{"formula": "O2 adspecies on the Al termination of RuAl(100)", "xc": "optB88-vdW//rev-vdW-DF2", "remark": "the same calculation in rev-vdW-DF2 missed its lab check on binding energies", "harmonic Gibbs free energy of adsorption at 10 Pa and 200 °C [eV]": -2.44, "harmonic Gibbs free energy of adsorption at 10 Pa and 300 °C [eV]": -2.20, "harmonic Gibbs free energy of adsorption at 10 Pa and 400 °C [eV]": -1.97}
{"formula": "SiCl2 on Mo(111)", "xc": "r2SCAN+rVV10//rev-vdW-DF2", "remark": "the same calculation in rev-vdW-DF2 missed its lab check on binding energies; some starts fell apart, so it may be short-lived", "harmonic Gibbs free energy of adsorption at 10 Pa and 200 °C [eV]": -2.56, "harmonic Gibbs free energy of adsorption at 10 Pa and 300 °C [eV]": -2.31, "harmonic Gibbs free energy of adsorption at 10 Pa and 400 °C [eV]": -2.05}
{"formula": "Ta(CH3O)5 adsorbed on Al-terminated Al3Ta(110)", "xc": "RPBE//rev-vdW-DF2", "remark": "the same calculation in rev-vdW-DF2 missed its lab check on binding energies; some starts fell apart, so it may be short-lived", "harmonic Gibbs free energy of adsorption at 10 Pa and 200 °C [eV]": 0.29, "harmonic Gibbs free energy of adsorption at 10 Pa and 300 °C [eV]": 0.62, "harmonic Gibbs free energy of adsorption at 10 Pa and 400 °C [eV]": 0.95}
{"formula": "single-atom F adsorbate on the Si termination of tetragonal WSi2(112)", "xc": "r2SCAN+rVV10//rev-vdW-DF2", "remark": "the same calculation in rev-vdW-DF2 missed its lab check on binding energies", "harmonic Gibbs free energy of adsorption at 10 Pa and 200 °C [eV]": -4.59, "harmonic Gibbs free energy of adsorption at 10 Pa and 300 °C [eV]": -4.38, "harmonic Gibbs free energy of adsorption at 10 Pa and 400 °C [eV]": -4.17}
{"formula": "SiHCl3 on Ir(111)", "xc": "rev-vdW-DF2", "remark": "this method missed its lab check on binding energies; some starts fell apart, so it may be short-lived", "harmonic Gibbs free energy of adsorption at 10 Pa and 200 °C [eV]": 0.73, "harmonic Gibbs free energy of adsorption at 10 Pa and 300 °C [eV]": 0.96, "harmonic Gibbs free energy of adsorption at 10 Pa and 400 °C [eV]": 1.19}
{"formula": "WBr4 on W(110)", "xc": "rev-vdW-DF2", "remark": "this method missed its lab check on binding energies; some starts fell apart, so it may be short-lived", "harmonic Gibbs free energy of adsorption at 10 Pa and 200 °C [eV]": -4.40, "harmonic Gibbs free energy of adsorption at 10 Pa and 300 °C [eV]": -4.11, "harmonic Gibbs free energy of adsorption at 10 Pa and 400 °C [eV]": -3.81}
{"formula": "(CH3)3CNH2 adsorbate on the N/Ti-terminated TiN(100) facet", "xc": "rev-vdW-DF2", "remark": "this method missed its lab check on binding energies", "harmonic Gibbs free energy of adsorption at 10 Pa and 200 °C [eV]": 0.25, "harmonic Gibbs free energy of adsorption at 10 Pa and 300 °C [eV]": 0.51, "harmonic Gibbs free energy of adsorption at 10 Pa and 400 °C [eV]": 0.76}
{"formula": "NiI2 adsorbate on the Al/Ni-terminated NiAl(110) facet", "xc": "optB88-vdW//rev-vdW-DF2", "remark": "the same calculation in rev-vdW-DF2 missed its lab check on binding energies", "harmonic Gibbs free energy of adsorption at 10 Pa and 200 °C [eV]": -2.16, "harmonic Gibbs free energy of adsorption at 10 Pa and 300 °C [eV]": -1.88, "harmonic Gibbs free energy of adsorption at 10 Pa and 400 °C [eV]": -1.61}
{"formula": "CH2NH on Si-terminated tetragonal MoSi2(112)", "xc": "r2SCAN+rVV10//rev-vdW-DF2", "remark": "the same calculation in rev-vdW-DF2 missed its lab check on binding energies", "harmonic Gibbs free energy of adsorption at 10 Pa and 200 °C [eV]": -0.65, "harmonic Gibbs free energy of adsorption at 10 Pa and 300 °C [eV]": -0.38, "harmonic Gibbs free energy of adsorption at 10 Pa and 400 °C [eV]": -0.12}
{"formula": "HN(CH3)2 adsorbed on Si-terminated Mo3Si(110)", "xc": "optB88-vdW//rev-vdW-DF2", "remark": "the same calculation in rev-vdW-DF2 missed its lab check on binding energies", "harmonic Gibbs free energy of adsorption at 10 Pa and 200 °C [eV]": 0.08, "harmonic Gibbs free energy of adsorption at 10 Pa and 300 °C [eV]": 0.34, "harmonic Gibbs free energy of adsorption at 10 Pa and 400 °C [eV]": 0.60}
{"formula": "CH2CHI adsorbed on Cu(111)", "xc": "rev-vdW-DF2", "remark": "this method missed its lab check on binding energies", "harmonic Gibbs free energy of adsorption at 10 Pa and 200 °C [eV]": 0.63, "harmonic Gibbs free energy of adsorption at 10 Pa and 300 °C [eV]": 0.87, "harmonic Gibbs free energy of adsorption at 10 Pa and 400 °C [eV]": 1.10}
{"formula": "Al(CH3)2Cp adsorbed on Al-terminated θ-CuAl2(001)", "xc": "rev-vdW-DF2", "remark": "this method missed its lab check on binding energies", "harmonic Gibbs free energy of adsorption at 10 Pa and 200 °C [eV]": 0.50, "harmonic Gibbs free energy of adsorption at 10 Pa and 300 °C [eV]": 0.82, "harmonic Gibbs free energy of adsorption at 10 Pa and 400 °C [eV]": 1.13}
{"formula": "SiFI3 adsorbate on the Si/Ti-terminated Ti5Si3(0001) facet", "xc": "rev-vdW-DF2", "remark": "this method missed its lab check on binding energies; some starts fell apart, so it may be short-lived", "harmonic Gibbs free energy of adsorption at 10 Pa and 200 °C [eV]": -0.71, "harmonic Gibbs free energy of adsorption at 10 Pa and 300 °C [eV]": -0.46, "harmonic Gibbs free energy of adsorption at 10 Pa and 400 °C [eV]": -0.22}
{"formula": "O2(ads) on HfSi(210) (Si-term., b < c < a)", "xc": "r2SCAN+rVV10//rev-vdW-DF2", "remark": "the same calculation in rev-vdW-DF2 missed its lab check on binding energies; some starts fell apart, so it may be short-lived", "harmonic Gibbs free energy of adsorption at 10 Pa and 200 °C [eV]": -1.58, "harmonic Gibbs free energy of adsorption at 10 Pa and 300 °C [eV]": -1.34, "harmonic Gibbs free energy of adsorption at 10 Pa and 400 °C [eV]": -1.10}
{"formula": "CH3Cl(ads) on TiSi(210) (Si-term., b < c < a)", "xc": "optB88-vdW//rev-vdW-DF2", "remark": "the same calculation in rev-vdW-DF2 missed its lab check on binding energies", "harmonic Gibbs free energy of adsorption at 10 Pa and 200 °C [eV]": 0.35, "harmonic Gibbs free energy of adsorption at 10 Pa and 300 °C [eV]": 0.57, "harmonic Gibbs free energy of adsorption at 10 Pa and 400 °C [eV]": 0.79}
{"formula": "MoF3 adspecies on the Si termination of Mo5Si3(110)", "xc": "r2SCAN+rVV10//rev-vdW-DF2", "remark": "the same calculation in rev-vdW-DF2 missed its lab check on binding energies", "harmonic Gibbs free energy of adsorption at 10 Pa and 200 °C [eV]": -1.89, "harmonic Gibbs free energy of adsorption at 10 Pa and 300 °C [eV]": -1.59, "harmonic Gibbs free energy of adsorption at 10 Pa and 400 °C [eV]": -1.31}